DFT results

freestanding (001)-oriented tetragonal Hf₀.₅Zr₀.₅O₂ (P42/nmc) thin film with a thickness of 6 cation layers, indices defined for lattice constants 3.6, 3.6, 5.2 Å, hafnium and zirconium occupying alternate planes, double-sided adsorption with 2 NH₃ per side in a 26 Å² cell by LDA on r2SCAN+rVV10 geometries (remark: not checked against measurements; the bare film is only metastable; it may have no barrier to the lower form; only metastable) -> E_ads per NH₃ on the clean slab (negative if exothermic) -1.204 eV